r²SCAN+U+rVV10 predicts that Cu(BF4)2 (C2/m) has a mean net atomic charge of Cu from Bader analysis of 1.48 e, a mean net atomic charge of B from Bader analysis of 2.51 e and a mean net atomic charge of F from Bader analysis of -0.81 e.